First-principles data

Formula  Symmetry  Case  Functional  Result
ordered Zr$_{0.5}$Ti$_{0.5}$S$_{2}$  P2/m, #10  -  r2SCAN+D3(BJ)  average nearest-neighbor distance around S (CN = 3) 2.492 angstrom
In$_{2}$SeSH$_{2}$  Pm, #6  SL with (m, n) = (2, 2)  HSE06+D3  average nearest-neighbor distance around S (CN = 3) 2.534 angstrom; average nearest-neighbor distance around Se (CN = 3) 2.620 angstrom
PtMnS$_{4}$  C2/m, #12  -  r2SCAN+rVV10  average nearest-neighbor distance around S (CN = 3) 2.371 angstrom
CsGdSeS  P2/m  1 + 1 superlattice  PBEsol  average nearest-neighbor distance around S (CN = 3) 2.796 angstrom; average nearest-neighbor distance around Se (CN = 3) 2.869 angstrom